Calculated properties

At the ωB97X-D3(BJ) level, gaseous [(ZnCl2)2]⁻ (doublet, rearranged, anion of: zinc dichloride dimer) shows a zero-point vibrational energy of 0.139 eV, a lowest vibrational frequency in the harmonic approximation of 70 cm⁻¹ and a largest harmonic wavenumber of 377 cm⁻¹.